DFT results

CuFe2O4 (copper ferrite) [I41/amd, #141], Au-on-Cu substitution (Au_Cu), site fraction 1/4 by PW91 (remark: doubtful: it includes the strain energy of another functional's geometry) => substitution energy 2.7 eV
beta-Si3N4 [P63/m], (0001) surface, 5.9 Å film by GGA-PBEsol (remark: doubtful: it includes the strain energy of another functional's geometry) => surface formation energy 2.8 J/m^2 [experiment: Si3N4 (phase not stated): mean surface energy = 1.8 J/m² (clean powder)]
Ta2O5 [Pmmn], (010) surface, 13.0 Å film by GGA-PBE => ionization potential 5.6 eV
InGaSeTe [R3m] by PBE+D3(BJ) => B0 27 GPa
(111) alpha-iron surface, film thickness 7.4 Å by GGA-PBE => magnetic moment per atom 2.5 μB/atom
SiGe2N4 [P21/m, #11], neutral Ge vacancy (V_Ge) (site 2 of 2), 28 atoms/cell by GGA-PBEsol (remark: doubtful) => largest on-site spin moment 0.330 Bohr magnetons
Sn2PtS3Se3 [Cm, #8], neutral Se vacancy (V_Se) (site 1 of 3), 36 atoms/cell by GGA-PBEsol => calculated ε(lowest unoccupied) − ε(highest occupied) 0.441 eV
titanium dioxide(B) [C2/m, #12], (001) face, film thickness 6.3 Å by GGA-PBE => mean nearest-neighbour distance 1.870 angstrom, extent of the slab's atomic coordinates along the surface normal 4.657 angstrom, shortest interatomic contact 1.807 angstrom
Zr2CN [R-3m], (11-20) surface, 9.8 Å film by GGA-PBEsol => work function Φ 3.2 eV
2H-WTe2 [P63/mmc], sheet, 2 layers by rev-vdW-DF2 => E_vac − E_CBM 3.8 eV
ZrPtGe [F-43m], (110) surface, 8.7 Å film by HSE => calculated minimum vertical band gap 0.353 eV
Li7Sn2 [Cmmm, #65], In-on-Sn substitution (In_Sn) (next to 14 Li), site fraction 1/8 by GGA-PBE (remark: doubtful: it includes the strain energy of another functional's geometry) => substitution energy 0.8 eV
rhombohedral antimony(III) telluride, neutral Te antisite on the Sb site (Te_Sb), Sb-rich case, periodic cell with 35 atoms by PBE+D3(BJ) => formation energy 1.1 eV
CdZnSSe [R3m], (11-20) surface, 10.0 Å film by PBE+D3(BJ) => E_vac − E_CBM 4.0 eV
(11-20) ordered Ga0.2Al0.8As0.6Sb0.4 surface [R3m, #160], film thickness 4.2 Å by GGA-PBEsol => E_vac − E_CBM 3.8 eV
(010) RuTiO4 surface [Cmmm, #65], film thickness 6.7 Å by GGA-PBE => density of states within about 0.2 eV of the Fermi energy 0.505 states/eV per atom, spin polarisation of the electronic states near the Fermi level -32.93 %, largest on-site spin moment 0.866 Bohr magnetons
KRb5F6 [C2/m] by GGA-PBEsol => B0 29 GPa
TaWMoN3 [R3, #146], Bi-on-W substitution (Bi_W), biaxial ε∥ = +0.75% on (0001), doping level 1/4 by PET-OMat-S (machine-learned potential) => substitution energy 4.7 eV
In2AlSb2As [P3m1, #156], Cd-on-In substitution (Cd_In) (next to 3 As and 1 Sb), dopant: Cd, 25% by HSE => calculated ε(lowest unoccupied) − ε(highest occupied) 0.000 eV
HfTa2C3 [Immm], (010) surface, 6.7 Å film by r²SCAN (remark: doubtful) => density of states within about 0.2 eV of the Fermi energy 0.199 states/eV per atom
BaScGeSi, slab cut parallel to the (010) plane, ~8 Å thick, indexed on the ordered crystal's axes, outermost Ge replaced by Sn by GGA-PBE => work function Φ 3.1 eV
Cd6S3Se2Te [P3m1, #156], neutral Cd vacancy (V_Cd) (site 1 of 6), vs. pure elements, 36 atoms/cell by GGA-PBE => formation energy 3.6 eV
ordered Ga0.25Al0.75P [P1, #1], neutral Ga antisite on the P site (Ga_P) (site 2 of 4), vs. pure elements, 32 atoms/cell by PET-OMat-S (machine-learned potential) => formation energy 3.3 eV
Mo2CuAl5 [P4/mmm] by GGA-PBEsol => length of lattice vector a 3.747 angstrom, c-axis lattice parameter 8.216 angstrom
BiSeI (bismuth selenoiodide) [Pnma, #62], Te-on-I substitution (Te_I), site fraction 1/8 by LDA => substitution energy 2.0 eV
(100) SrHfRu2Ge2 surface [Pmn21, #31], film thickness 4.4 Å by GGA-PBE => work function Φ 3.0 eV
ordered Na2Si0.5Ge0.5O3 [Cm, #8] by AM05 => V/N 14 Å^3/atom
LiZnP [F-43m] by GGA-PBEsol => Poisson's ratio (Voigt–Reuss–Hill average) 0.190, isotropic aggregate VP 6.191 km/s, aggregate shear-wave velocity VS 3.829 km/s, Debye temperature from elastic wave velocities 507.3 K
Ba2Ca5 [C2/m], (100) surface, 13.1 Å film by LDA (remark: doubtful: it includes the strain energy of another functional's geometry) => surface formation energy 0.7 J/m^2
(11-20) Cs2TiPCl surface [P-6m2, #187], film thickness 8.5 Å by r²SCAN => magnetic moment per atom 0.4 μB/atom
ordered Cd0.2Zn0.8S [Cm, #8], neutral Zn vacancy (V_Zn) (site 4 of 4), 30 atoms/cell by GGA-PBEsol => mean outward displacement of first-shell atoms from the defect site -0.037 angstrom, largest displacement of a host atom 0.101 angstrom
ordered Ge0.5Sn1.5SiN4 [Pm, #6] by PET-OMAD-S (machine-learned potential) => isotropic aggregate VP 5.968 km/s, aggregate shear-wave velocity VS 2.378 km/s, Debye temperature from elastic wave velocities 335.3 K